With GGA-PBEsol, we obtain for the (010) surface of GeHfO4 (P21/m) (7.8 Å film) a CBM depth below vacuum of 3.39 eV.
Calculations on the (100) surface of MnP-type MoAs (Pnma) (6.1 Å film) with GGA-PBE yield a ⟨dNN⟩ of 2.553 Å, a vertical distance between the film's topmost and bottommost nuclei of 5.207 Å and a shortest interatomic distance d_min of 2.477 Å.
Calculations on a neutral O interstitial in CaAu5 (F-43m) (calculated in a cell of 24 atoms) with GGA-PBEsol yield a max. displacement of host atoms of 0.544 Å.
With GGA-PBEsol, we obtain for the (110) surface plane of ordered Sc0.5In0.5N (P4/mmm) (t_film = 9.1 Å) an ionization potential (IP) of 3.89 eV.
With GGA-PBE, we obtain for a (001) film of Fe (about 7 Å thick, with Mn for the outermost Fe) a net magnetic moment μ of 2.48 μB per atom.
Calculations on the (001) surface of rock-salt InN (Fm-3m) (20.9 Å film) with GGA-PBE (remark: doubtful) yield a density of states within about 0.2 eV of the Fermi energy of 0.042 states/eV per atom.
With DFT-LDA, we obtain for FeCoC2O6 (R-3) (remark: doubtful) a density of states within about 0.4 eV of the Fermi energy of 0.712 states/eV per atom and a spin polarization around the Fermi energy of -87.55 %.
With GGA-PBE, we obtain for SnPbGe2Si16 (Pm) a density of 3.435 g cm⁻³, a ⟨dNN⟩ of 2.395 Å, an a-axis lattice constant of 6.870 Å, a cell length b of 3.970 Å, a lattice parameter c of 16.47 Å and an angle β between the conventional lattice vectors a and c of 97.95 degrees.